Within r2SCAN with HSE06 band edges, a Sb vacancy defect in IrSbP (space group P2₁/c) is found to have an emission linewidth at 300 K for hole capture by the -1 charge state of 0.20 eV.